tetragonal La4PdZn(101) surface (space group P4/mcc), slab thickness = 7.0 Å | HSE | work function φ 2.92 eV